Within DFT-r2SCAN, LaRu2GeSi [I4mm, #107] (under biaxial strain of +2.25% in the (001) plane) is found to have a relative change in the (001) interplanar spacing of -1.799 %.
Ta3Nb2Rh [P4/mmm, #123] (under biaxial strain of +1.5% in the (001) plane) was studied in DFT-r2SCAN, where its relative change in the (001) interplanar spacing equals -1.480 %.
Sr3Sc2O7 [I4/mmm, #139] (under biaxial strain of +1.5% in the (001) plane) was studied in DFT-r2SCAN, where its relative change in the (001) interplanar spacing equals -0.833 %.
Mn3Fe3Co2Ni2 [P4mm, #99] (under biaxial strain of -2.25% in the (001) plane) was studied in DFT-PBEsol (remark: doubtful), where its relative change in the (001) interplanar spacing equals 2.067 %.
Within DFT-PBEsol, UCuAs2 [P4/nmm, #129] (under biaxial strain of +0.5% in the (001) plane) is found to have a relative change in the (001) interplanar spacing of -0.649 %.
Ta4Ru2NiAl9 [P4mm] (-4.5% biaxial strain in the (001) plane) was studied in DFT-r2SCAN, where its relative change in the (001) interplanar spacing equals 6.424 %.
Within DFT-HSE06, MgIn2SiN4 [I-42m, #121] (under biaxial strain of +2.4% in the (001) plane) is found to have a relative change in the (001) interplanar spacing of -3.269 %.
TiNi2Ga [P4/mmm] (+0.8% biaxial strain in the (001) plane) was studied in DFT-r2SCAN, where its relative change in the (001) interplanar spacing equals -0.829 %.